First-principles data

Q: What does rVV10 give for C₆H₄FNO in P2₁, monoclinic?
A: The volume is 11.3 Å³ per atom.

Task: estimate the LAK result for YGa₃ in Pm-3m, cubic (ε_biax = -3% in the (001) plane, all other strains zero) (remark: doubtful).
Answer: mean carrier speed at the Fermi energy 7.230 10⁵ m/s

Q: What does LDA give for Au₃Bi₃Te₅Se in Cm, monoclinic (remark: doubtful: the gap is so narrow that the bands may be crossed or inverted)?
A: The theoretical band gap Eg is 0.03 eV.

Task: estimate the PBEsol+D3(BJ) result for ordered InP₀.₄As₀.₄Sb₀.₂ in C2, monoclinic.
Answer: volume 27.2 Å³ per atom

Task: estimate the HSE result for Sc₃Ag₃ReSe₈ in R-3m, rhombohedral (remark: doubtful: it includes the strain energy of another functional's geometry).
Answer: formation energy -1.02 eV/atom

Task: estimate the GGA-PBEsol result for Co₅PtAl₆ in Cmmm, orthorhombic.
Answer: volume 11.8 Å³ per atom

Task: estimate the MACE-MPA-0 (machine-learned potential) result for In2B2PAsSb2 in Amm2.
Answer: lowest zone-centre optic mode frequency (negative when imaginary) 14.37 cm-1

Task: estimate the optB88-vdW result for Hf3C2 in P4/mbm (on the lattice of Hf3B2).
Answer: density of states within about 0.2 eV of the Fermi energy 0.742 states/eV per atom

Task: estimate the PET-OMat-S (machine-learned potential) result for Ag₈Al₂P in C2/m, monoclinic (remark: without LO-TO splitting).
Answer: ω_max(Γ) 256 cm-1

Task: estimate the r²SCAN result for B₃AlAs₄ in Amm2, orthorhombic.
Answer: density 4.645 g/cm^3, ⟨dNN⟩ 2.132 angstrom, length of lattice vector a 3.531 angstrom, lattice parameter b 7.149 angstrom, c 10.17 angstrom and average As-site bond length (4 nearest neighbors) 2.187 angstrom

Q: What does MACE-MPA-0 (machine-learned potential) give for MgLu2B6 in P63/mmc?
A: The shear modulus (VRH average) is 152.3 GPa, the Hill Young's modulus EH is 356.5 GPa, the maximum zone-centre phonon frequency ω_max of the modelled cell is 689.1 cm-1, the ΔE relative to the P6/mmm ordered structure (67% unlike pairs) is -19.55 meV/atom, the polycrystalline Poisson's ratio ν (Hill average) is 0.170 and the polycrystalline longitudinal sound velocity is 7.080 km/s.

Q: What does GGA-PBEsol give for HfZrNi2Ge2 in Pmn21?
A: The formation energy is -0.84 eV/atom.

When Sc2O3 (D5_3, Ia-3) is measured, the density is 3.89 g/cm³.
Task: estimate the HSE result for Gd2S3-type Sc2O3 in Pnma.
Answer: density 4.443 g/cm^3, ⟨dNN⟩ 2.087 angstrom, length of lattice vector a 5.590 angstrom, lattice parameter b 3.044 angstrom, c 12.12 angstrom and shortest Sc–X distance (X any atom) 2.044 angstrom

Task: estimate the r²SCAN result for Co₅PdAl₆ in Cmmm, orthorhombic.
Answer: density 6.558 g/cm^3, ⟨dNN⟩ 2.447 angstrom, length of lattice vector a 4.057 angstrom, lattice parameter b 12.18 angstrom, c 5.771 angstrom and average Pd-site bond length (14 nearest neighbors) 2.686 angstrom

Q: What does HSE give for Pb₄GaTaO₈ in Cmmm, orthorhombic (at 6 GPa)?
A: The theoretical band gap Eg is 2.58 eV.

Task: estimate the mBJ result for Cs₂CaClI₃ in Immm, orthorhombic.
Answer: theoretical direct gap Eg,dir 5.102 eV